Q: What does r2SCAN give for Ge at the (10-12)[1-210] symmetric tilt grain boundary in hcp Ru (substituting on the most compressed Ru site, one solute atom per 0.69 nm²) (remark: this method missed its lab check)?
A: The segregation energy from a substitutional site in bulk Ru (negative if bound) is -0.83 eV.